Simulation summary

When SnHf2S2Se4 (space group P3m1) is calculated with OFR2, the electron effective mass m* is 0.47 m₀. When InGaAl5As7 (space group R3m) (with the lattice vectors of InGaAl5P7) is calculated with r²SCAN, the elastic stiffness c33 is 191.5 GPa, the elastic stiffness c44 is 35.60 GPa, the Voigt-Reuss-Hill Poisson ratio ν_VRH is 0.333, the isotropic aggregate VP is 5.959 km s⁻¹, the transverse acoustic velocity vT in polycrystalline form is 2.984 km s⁻¹ and the ΘD (elastic) is 360.0 K. We ran PBEsol on Rh5Co (space group P4/mmm) and found that its volume is 13.0 Å³ per atom. When CdAl4As2P2S (space group Pm) (under biaxial strain of +1.5% in the (001) plane) is calculated with MACE-MPA-0 (machine-learned potential), the volume is 23.1 Å³ per atom. When ScGe2GaTe5 (space group P3m1) is calculated with optPBE-vdW, the volume is 29.5 Å³ per atom. When PbIn2SnO6 (space group R-3) (at 3 GPa) is calculated with PBEsol, the calculated lowest direct bandgap is 1.700 eV. We ran HSE06+D3(BJ) on C2H7N3O2 (space group P-1) (at 2 GPa) and found that its calculated lowest direct bandgap is 5.133 eV and its hole conductivity effective mass (directional harmonic mean) is 3.037 m₀. When Ti5Te6Se2 (space group C2/m) is calculated with MACE-MPA-0 (machine-learned potential), the E_form is -0.87 eV atom⁻¹. When Ca2NiCd3Ga4 (space group P-4m2) (with the lattice vectors of Ca2NiAu3Ga4) is calculated with rVV10 (remark: doubtful), the electronic density of states near the Fermi level (within about 0.2 eV) is 0.501 states/eV per atom. We ran HSE06 on scandium monosilicide (space group Pnma) and found that its electronic density of states near the Fermi level (within about 0.2 eV) is 0.384 states/eV per atom, its isotropic shear modulus μ (Hill approximation) is 84.48 GPa, its VRH-averaged elastic modulus E is 201.7 GPa, its Voigt-Reuss-Hill Poisson ratio ν_VRH is 0.193, its isotropic aggregate VP is 8.111 km s⁻¹ and its transverse acoustic velocity vT in polycrystalline form is 5.000 km s⁻¹. We ran HSEsol on a sheet of Sn2PtS6 and found that its electron affinity χ is 4.66 eV. When ordered GeS0.625Se0.125Te0.25 (space group P2/m) is calculated with r²SCAN, the theoretical density is 5.076 g/cc, the mean nearest-neighbour distance is 2.640 Å, the a is 6.915 Å, the lattice constant b is 3.949 Å, the cell length c is 13.07 Å and the lattice angle β of the conventional cell is 99.56 deg. When TiAu4 (space group Pnma) (+1.5% biaxial strain in (001), no Poisson relaxation) is calculated with r²SCAN, the calculated band gap is 0.00 eV. When Co2PtSiGe (space group Amm2) is calculated with PBEsol, the a is 5.107 Å, the lattice constant b is 3.468 Å, the cell length c is 7.812 Å, the theoretical density is 9.931 g/cc, the mean nearest-neighbour distance is 2.368 Å and the shortest bond length from Co to its first coordination sphere is 2.313 Å. We ran r²SCAN on TaNb6Co6 (space group R-3m) (under biaxial strain of -0.75% in the (10-10) plane) and found that its electronic density of states near the Fermi level (within about 0.4 eV) is 0.979 states/eV per atom, its strain energy per atom is 2.350 meV/atom and its mean in-plane normal stress in the tension-positive convention is -3.414 GPa. When Fe2Co3Pt (space group P-3m1) (uniaxial [0001] strain of +2.4%) is calculated with WC, the calculated band gap is 0.00 eV. When ZnSnS3 (space group R-3) is calculated with MACE-MPA-0 (machine-learned potential), the bulk modulus B0 is 29 GPa. We ran HSE06 on SrPbMgH6 (space group P3m1) (on the lattice of BaSrMgH6) and found that its calculated lowest direct bandgap is 3.275 eV, its isotropic shear modulus μ (Hill approximation) is 15.65 GPa, its VRH-averaged elastic modulus E is 37.68 GPa, its elastic stiffness c11 is 54.95 GPa, its elastic stiffness c12 is 8.32 GPa and its elastic stiffness c13 is 6.64 GPa. We ran PBEsol+DMFT on HfVTi3S10 (space group P3m1) and found that its largest lasting magnetic moment of any d shell in the paramagnetic regime is 0.813 Bohr magnetons, its maximum short-time (τ = 0) d-shell moment is 1.909 Bohr magnetons and its quasiparticle mass enhancement is 1.652. When V6Cu3Ag (space group Amm2) (under biaxial strain of -1% in the (100) plane) is calculated with SevenNet-0 (machine-learned potential) (remark: doubtful: it relaxed to a cell whose proportions differ from the given one's by over 8%), the volume is 13.4 Å³ per atom. When Sn2MoSe2Te4 (space group P3m1) is calculated with rVV10, the electronic density of states near the Fermi level (within about 0.2 eV) is 0.459 states/eV per atom. We ran MACE-MPA-0 (machine-learned potential) on Cr4Fe2PtNi3 (space group P4mm) and found that its E_form is 0.12 eV atom⁻¹. We ran PBEsol on Ti2Hf2O7 (space group C2/m) (remark: doubtful: it relaxed to a cell whose proportions differ from the given one's by over 8%) and found that its volume is 13.6 Å³ per atom. We ran M06-2X on La3TaS7 (space group Cmcm) and found that its calculated band gap is 4.40 eV. We ran HISS on manganese aluminum germanide (space group Pmmn) (↑↓↑↓ spin order) (remark: doubtful: it includes the strain energy of another functional's geometry) and found that its energy relative to the ferromagnetically initialized state is 6.825 meV per Mn atom. When TiAgSi2 (space group P4/nmm) is calculated with PBEsol, the E_form is -0.33 eV atom⁻¹. When LaPt2Si2 (space group I4/mmm) is calculated with LDA, the calculated band gap is 0.00 eV. When LaPt2Si2 (CaBe2Ge2 type, P4/nmm) is measured, the band gap is 0 eV (a metal, no gap). We ran rVV10 on C8H24Cl2AgN4O8 (space group P-1) (remark: doubtful: the cells may be in different spin or electronic states, so their differences needn't come from the stated change) and found that its calculated band gap is 0.00 eV. We ran M06-SX on silicon diselenide (space group P-3m1) (under biaxial strain of +0.75% in the (0001) plane) and found that its calculated lowest direct bandgap is 2.070 eV and its hole conductivity effective mass (directional harmonic mean) is 0.349 m₀. When KNbS3 (space group Amm2) (uniaxial [001] strain of -1.2%) is calculated with PBEsol, the mean lateral strain ε_lat is 0.321 %. When SmZn5 (space group P6/mmm) is calculated with r²SCAN, the calculated band gap is 0.00 eV. When wurtzite AlN (space group P63mc) is calculated with PBEsol, the hole conductivity effective mass (directional harmonic mean) is 0.679 m₀.